Nb(CH3)_ads + H_ads -> Nb_ads + CH4_ads on NbSi2(10-12) (Si-terminated) / rev-vdW-DF2 (remark: this method puts whole depositions too far uphill; the surface itself rearranges) / ΔE of reaction with adsorbates at infinite separation 0.30 eV
elementary step CH3* + * → CH2* + H* on Co(0001) / rev-vdW-DF2 (remark: not checked against measurements) / ΔE of reaction with adsorbates at infinite separation 0.10 eV
elementary step Ir(CO)2* + * → Ir(CO)* + CO* on Ir(111) / rev-vdW-DF2 (remark: this method puts whole depositions too far uphill) / ΔE of reaction with adsorbates at infinite separation -0.04 eV
Zn(C2H5)2F* + MoOF3* → MoO(C2H5)F3* + Zn(C2H5)F* on Mo(110) / r²SCAN+rVV10//rev-vdW-DF2 (remark: this method puts whole depositions too far uphill; a bond is so stretched that an adsorbate may be little more than its pieces) / ΔE of reaction with adsorbates at infinite separation -0.05 eV